[GGA-PBEsol] interstitial H at the Σ9 (221)[1-10] symmetric tilt grain boundary in fluorite CoSi2, 0.79 solute atoms per nm² (remark: not checked against measurements): segregation energy at the most favourable site relative to the corresponding bulk CoSi₂ site, negative if bound = -0.67 eV